Compound  Case  Functional  Remark  Result
α-quartz SiO2(10-10) with 7.6 vicinal silanols per nm²  reaction O-H* + InMe3 → O-InMe2* + CH4 (first ligand exchange), 1.31 nm² cell  transition-state theory on RPBE//r2SCAN+rVV10  r2SCAN+rVV10 missed its lab check on barriers  log10 of the reaction rate per free site in s⁻¹ from the gas at 1 Torr and 100 °C -8.4; log10 of the reaction rate per free site in s⁻¹ from the gas at 1 Torr and 200 °C -6.7; log10 of the reaction rate per free site in s⁻¹ from the gas at 1 Torr and 300 °C -5.6; log10 of the reaction rate per free site in s⁻¹ from the gas at 1 Torr and 400 °C -4.8
bare Ge(111), with adatoms and rest atoms (2×2)  etch step CH3Cl(g) → CH3 (on 1 Ge) + Cl (on 1 Ge) (CH3Cl breaking its C-Cl bond), 1.66 nm² supercell  transition-state theory on rev-vdW-DF2//r2SCAN+rVV10  not checked against measurements  log10 of the reaction rate per free site in s⁻¹ from the gas phase at 1 Torr and 25 °C -4.5; log10 of the reaction rate per free site in s⁻¹ from the gas phase at 1 Torr and 250 °C -1.6; log10 of the reaction rate per free site in s⁻¹ from the gas phase at 1 Torr and 600 °C 0.2; base-10 logarithm of the first-order rate constant in s⁻¹ for reaction of the adsorbed reactant at 25 °C -0.3; base-10 logarithm of the first-order rate constant in s⁻¹ for reaction of the adsorbed reactant at 250 °C 4.7; base-10 logarithm of the first-order rate constant in s⁻¹ for reaction of the adsorbed reactant at 600 °C 7.4
beta-Si₃N₄ (0001) surface, 6.0 NH₂/nm² + 6.0 NH/nm²  reaction N-SiCl3* + NH2 → N-SiCl2(NH2)* + Cl (ligand's substitution by a radical; following N-H* + SiCl4 → N-SiCl3* + HCl; the grafted Si is bonded to one NH of the surface), surface cell area 1.50 nm²  transition-state theory on HSE06-D3(BJ)//r2SCAN+rVV10 with a ωB97M-V cluster correction  not checked against measurements; its electronic state is in doubt; the products lie above the transition state  log10 of the reaction rate per free site in s⁻¹ from the gas at 1 Torr and 100 °C -0.1; log10 of the reaction rate per free site in s⁻¹ from the gas at 1 Torr and 200 °C 0.4; log10 of the reaction rate per free site in s⁻¹ from the gas at 1 Torr and 300 °C 0.7; log10 of the reaction rate per free site in s⁻¹ from the gas at 1 Torr and 400 °C 0.9; lg(k/s⁻¹), path start → TS, at 100 °C 6.1; lg(k/s⁻¹), path start → TS, at 200 °C 7.2